{"formula": "hydroxylated wurtzite ZnO(0001), with 5.6 bridging OH per nm²", "case": "Zn atom (bonded to 2 C, and to O and 2 Zn of the surface) of intact adsorbed ZnEt2, coverage 0.92 per nm²", "xc": "PBEsol ΔSCF on r2SCAN+rVV10 geometries", "remark": "its lab check passed, but had no case like this; the slab has an unscreened polarization field; the slab's own field lowers the top's lines by roughly 0.2 eV against the substrate's; at best metastable, as a reacted form is lower; a bond of the surface opens", "Zn 2p3/2 core-level shift with respect to the substrate line [eV]": 1.01}